Calculated properties

dissociation of adsorbed CHCCHC into 2 adsorbed CHC on Cu(111) / r2SCAN+rVV10//rev-vdW-DF2 (remark: the same calculation in rev-vdW-DF2 missed its lab check) / Ea from the adsorbed reactant: 1.04 eV
tetragonal (P42/nmc) HfO2 doped with 6.25 at.% Ti (cation basis), zero external stress, random alloy modelled by one Hf30Ti2O64 SQS / DFT-HSE06 (remark: not checked against measurements; the tetragonal cell is distorted, and is tetragonal only on average; the cell is held, and may deform if free) / tr(ε∞)/3: 4.49
the reaction cyclo[CH(SiCl2)CHCHCHCH]* → cyclo[CH(SiCl)CHCHCHCH]* + Cl* on Si-terminated MnP-type RhSi(011) (axes b < a < c) / r2SCAN+rVV10//rev-vdW-DF2 (remark: not checked against measurements) / reaction energy at infinite separation of the adsorbed species: 0.17 eV
gas-phase reaction SiF(NMe2)3 → SiF(NMe2)2 + NMe2 / ωB97M(2)//PBE0-D3(BJ) (remark: not checked against measurements) / bond dissociation enthalpy at 298 K: 428.7 kJ/mol
freestanding HfO2 membrane with (100) faces and 6 cation layers, derived from the antipolar orthorhombic Pbca polymorph, orientation given for a 10.0 × 5.2 × 5.0 Å bulk cell, top and bottom each with 1 × (O exchanged for 2 F) per 26 Å² / r2SCAN+rVV10 (remark: not checked against measurements) / average metal–oxygen bond distance for surface O bonded to 4 cations: 2.19 angstrom / average Bader charge on surface O atoms bonded to 4 cations: -1.35 e
bare Pd(111) surface, surface Pd atom (bonded to 9 Pd, and to N of the adsorbate; 0.1 Å above the adsorbate-free surface's top heavy atom; one of 2 alike) beside the adsorbed product of the step SiMe3(NMe2) → SiMe3* + NMe2*, coverage = 0.95/nm2 / r2SCAN ΔSCF on r2SCAN+rVV10 geometries (remark: its lab check passed, but had no case like this; the product may have lower forms) / Pd 3d5/2 core-level binding energy relative to EF (calibrated against one experimental peak): 335.52 eV / ΔEB(Pd 3d5/2) relative to the substrate line: 0.44 eV / initial-state contribution to the Pd 3d5/2 core-level shift relative to the substrate peak: 0.35 eV / Pd 3d5/2 XPS shift due to final-state effects, measured from the substrate's own peak: 0.09 eV
gaseous IrMeCl2, name: dichloro(methyl)iridium / B2GP-PLYP-D3(BJ)//ωB97X-D3(BJ) (remark: not checked against measurements; a ground state's spin is unsure) / AIE: 9.27 eV
[Co(OH)2(H2O)4](aq), oct., spin mult. 4 / B3LYP-D4/C-PCM with no outer waters / O–H distance for the bond involving the most positive hydrogen atom: 0.970 angstrom / zero-point vibrational energy: 314.1 kJ/mol / CN(Co): 6
H interstitial near the amorphous SiO2/amorphous InGaZnO4 interface, distance to interface 2 = 0.6 Å, in a-SiO2, CN(O) = 1 at q = +1, CN(Si) = 1 at q = -1 / DFT-HSE06 (remark: one site in one model; one charge is only metastable; its depth differs with its charge; this method missed its lab check) / ε(+1/-1) − E_VBM, a-InGaZnO4: 3.30 eV / CTL (+1/-1) depth below the a-InGaZnO4 CBM: -0.67 eV / ε(+1/-1) − E_VBM, a-SiO2: 4.42 eV / CTL (+1/-1) depth below the a-SiO2 CBM: 3.06 eV
wurtzite GaN with Ca on 25% of the cation sites and Sn on 25% of the cation sites, stress-free, one quasi-random Ga24Ca12Sn12N48 cell / DFT-PBEsol (remark: not checked against measurements) / lattice parameter a: 3.416 angstrom / unit-cell parameter c: 5.423 angstrom
pair of neutral Co and Sb atoms in vacuum, spin treatment: unrestricted, state: lowest found / scalar-relativistic r2SCAN (remark: spin-contaminated, so the true ground state's may differ) / net number of unpaired electrons at 1.8 Å: 2 / net number of unpaired electrons at 2 Å: 2
reaction Zr(N(CH3)2)(Cp)* → Zr(N(CH3)2)* + (Cp)* on Si-terminated ZrSi2(021) (axes c < a < b) / rev-vdW-DF2 (remark: this method missed its lab check; the barrier may be too low, as DFT didn't follow the whole path; a much lower path may exist) / Ea from the adsorbed reactant: 1.80 eV
gaseous TeMe(NCO) / PBE0-D3(BJ) / permanent electric dipole moment: 3.48 D / HOMO level: -6.19 eV / calculated ΔE_HOMO-LUMO: 4.28 eV / zero-point energy (ZPE): 130.3 kJ/mol / standard entropy S° at 298 K: 351 J/(mol K) / wavenumber of the strongest IR-active mode in the harmonic approximation: 2340 1/cm
zinc-blende SiGe [F-43m], B on Ge's site next to interstitial O, an ordered alloy, in its lowest form at each charge / DFT-HSE06 (remark: not checked against measurements) / relaxation volume in charge state -1 with the Fermi level at the valence band maximum: -4.9 Å^3 / Ω_rel for q = -1 with EF at the conduction-band minimum: -2.1 Å^3 / biaxial strain coefficient of the formation energy ((001) plane, tensile strain positive) in charge state -1, Fermi energy at the valence-band maximum: 33 meV/% / dE_f/dε for uniaxial stress ∥ [110] (ε > 0 in tension, q = -1, EF = E_VBM, min. over orientations): -39 meV/% / strain coefficient of the formation energy (tension positive) for uniaxial loading along [110] with free lateral relaxation, most positive over orientations, charge -1, Fermi level at EV: 71 meV/%
Y2CH2 [P-3m1], at the r2SCAN equilibrium geometry / r2SCAN + Boltzmann transport with a constant mean free path (remark: not checked against measurements) / transverse orbital magnetoresistance Δρ/ρ at Bλ = 100 T nm (averaged over three axes): 1.3 % / transverse orbital magnetoresistance Δρ/ρ at Bλ = 1000 T nm (averaged over three axes): 97 % / orbital contribution to the longitudinal magnetoresistance at Bλ = 100 T nm, averaged over x, y and z: 0.30 % / orbital contribution to the longitudinal magnetoresistance at Bλ = 1000 T nm, averaged over x, y and z: 8.8 %
ZnInGaO4 (IGZO) [#160], substitutional potassium impurity at the zinc site / r2SCAN with HSE06 band edges + a polaron self-interaction correction (remark: such peaks were too low in GaN; this method missed its lab check on levels) / Eem (radiative e⁻ capture, initial charge 0): 1.14 eV
a Si dangling bond (backed by three O) near the interface of SiO2 on the polar faces of 4H-SiC, 4.6 Å into the amorphous SiO2 from interface 1, the Si face, (0001), of 4H-SiC against SiO2, total charge 0, reaction: Si-Cl + H2O → Si-OH + HCl / RPBE (remark: one path at one site in one model; an end point may not be fully relaxed; the path dips below its end; the products have a lower arrangement; not checked against measurements) / reaction energy ΔEr (EFS − EIS): 0.10 eV
pristine W(110), reaction [Cl]* + Hf(NMe2)4 → NMe2* + [Cl]Hf(NMe2)3 (Hf(NMe2)4 = tetrakis(dimethylamido)hafnium) at a full inhibitor layer of chlorotrimethylsilane (bound by SiMe3Cl → SiC3H9* + Cl*; 2.0 per nm²), A = 1.48 nm², P = 10 Pa / transition-state theory on optB88-vdW//r2SCAN+rVV10 (remark: not checked against measurements; from a constrained structure, not a true saddle; with estimated vibrations) / common logarithm of the net per-site reaction rate in s⁻¹ at 150 °C, competition from other reactions ignored: -9.5 / common logarithm of the net per-site reaction rate in s⁻¹ at 250 °C, competition from other reactions ignored: -9.0 / common logarithm of the net per-site reaction rate in s⁻¹ at 350 °C, competition from other reactions ignored: -8.6
the bcc W(110) / 7 atomic planes of Ta-terminated rock-salt TaN(111) / bcc W(110) junction, listed from the bottom up, matched at 6:5:6 surface cells, strained by up to 1.3%, each crystal's close-packed rows turned from the last one's by 19° then 19° / DFT-r2SCAN (remark: an idealized interface) / d_int (lower W to TaN): 2.40 angstrom / shortest W–N interatomic distance at the lower W/TaN interface: 3.77 angstrom / shortest W–Ta interatomic distance at the lower W/TaN interface: 2.64 angstrom
TiBr2* → TiBr* + Br* on N/Ti-terminated TiN(100) / RPBE//rev-vdW-DF2 / Ea from the adsorbed reactant: 1.35 eV
tantalum [Im-3m], free-standing [111] nanowire (d = 1.24 nm), periodic cell of 19 atoms, current parallel to the wire, at 300 K / RPBE on rescaled r2SCAN geometries (remark: not checked against measurements; functionals differ widely on its moments) / G_ball: 13.8 G₀ / specific ballistic conductance Gb/A: 0.876 ×10¹⁵ S/m² / bulk-normalized ballistic conductance per area: 0.518 / ratio of electrical conductivity to that of the bulk for a common constant relaxation time: 0.282
polar Pca2₁ phase of HfO2 with 6.25 cat.% Sr and compensating vacancies on 3.12% of O sites, (111) growth plane, -2% biaxial strain, disorder represented by a single quasi-random Hf30Sr2O62 supercell / r2SCAN+rVV10 / volumetric mass density: 10.257 g/cm3 / effective frequency of the polar phonons: 300 1/cm
amorphous In-Ga oxide (In:Ga = 2:1), O atom (bonded to 2 In and 1 Ga; 3.16 Å from the defect) at an O vacancy holding one H (charge +1; as H on metal; the missing O was bonded to 1 In and 2 Ga; nearest metals Ga at 2.1 Å, Ga at 2.5 Å, In at 3.1 Å, Ga at 3.2 Å and Ga at 3.6 Å) / DFT-r2SCAN (remark: such values missed their lab check; a learned potential made the glass) / ¹⁷O quadrupolar coupling constant C_Q: 4.84 MHz / asymmetry parameter of the nuclear quadrupole interaction: 0.24
amorphous SiO2 with 4.1 OH per 100 Å² of surface, reaction Ru(tmm)(CO)3 → Ru(tmm)(CO)2* + CO (Ru(tmm)(CO)3 = tricarbonyl(trimethylenemethane)ruthenium) at a full inhibitor layer of (3-aminopropyl)triethoxysilane (bound by APTES + H* → SiC7H18NO2* + C2H6O; 1.4 per nm²), less one molecule per cell,, A = 1.45 nm², P = 10 Pa / transition-state theory on r2SCAN+rVV10 (remark: not checked against measurements; one patch of a glass that a learned potential made; the slab has a lower form; with estimated vibrations) / log10(ν / s⁻¹) of the reaction out of the adsorbed state at 250 °C: 11.9 / log10 of the rate constant from the adsorbed state in s⁻¹ at 250 °C: -5.0
w-GaN:Y with Y at 4.17% of cation sites, zero external stress, random alloy modelled by one Ga46Y2N48 SQS / DFT (LDA) (remark: not checked against measurements) / static relative permittivity εr normal to c at constant strain: 10.02 / static dielectric constant parallel to c at constant strain, ε∥^S: 11.14
alpha-Al2O3 [R-3c], Tc on Al's site, charge -2, atom: Al with 6 O at 1.91 to 1.96 Å, 2.5 Å from the defect / DFT-r2SCAN / net Bader charge on Al in the ground state: 2.51 e / Bader charge difference Δq of Al (defective minus pristine crystal): 0.00 e
Cu atom dissolved interstitially in amorphous LaAlO3, net charge -1, mean of per-cell minimum-energy sites / DFT-r2SCAN (remark: this method missed its lab check; a learned potential made the glass) / first-neighbour distance of the Cu atom: 1.98 angstrom
Si dangling bond back-bonded to two Si and one O near the interface of the Al2O3/SiO2/Si(001) stack, at a depth of 0.5 Å in Si, measured from interface 4 between its lower (001) face and SiO2 / DFT-HSE06 (remark: one site in one model) / net spin moment of the cell at charge +1: 0.00 μB / nearest-neighbor distance of the Si atom, to O, charge state +1: 1.609 angstrom / IAO charge on the silicon atom (q = +1): 0.86 e
Mo self-diffusion along the Σ3 (112)[1-10] symmetric tilt grain boundary in bcc Mo / DFT-r2SCAN (remark: this method missed its lab check; may depend on the cell's width) / minimum activation energy over directions, referenced to bulk diffusion: -0.60 eV
bixbyite indium(III) oxide [Ia-3], vacancy-Mg pair (v_O–Mg_In), most stable geometry for each charge state / DFT-HSE06 (remark: the supercell may bias an open shell's anisotropy; not checked against measurements) / minimum principal component of the elastic dipole tensor, charge state +2, Fermi level at the valence band maximum (positive for expansion): -5.6 eV / intermediate principal value of the elastic dipole tensor (positive = expansive) for charge state +2, Fermi level at the VBM: -0.2 eV / elastic dipole tensor, max. principal value (q = +2, EF at VBM, > 0 for expansion): 2.6 eV
Al adatom on a free-standing h-BN monolayer with a 21.8° 5-7 grain boundary with B-B bonds, adsorption site on approach from below / r2SCAN+rVV10 / Bader charge of Al: 0.73 e / atomic moment of aluminum by Hirshfeld analysis: 0.26 μB / total spin magnetic moment: 1 μB / shortest aluminum–nitrogen distance: 2.39 angstrom / shortest aluminum–boron distance: 2.40 angstrom
OH-terminated anatase TiO2(001) with 4.7 terminal OH groups per nm², reaction O-H* + O-Ti(NMe2)3* → (O)2Ti(NMe2)2* + HNMe2 (later ligand exchange; following O-H* + Ti(NMe2)4 → O-Ti(NMe2)3* + HNMe2; the grafted Ti is bonded to one O of the surface), 1.28 nm² supercell / r2SCAN+rVV10 (remark: not checked against measurements) / E_rxn to the isolated products, best site sampled: -0.16 eV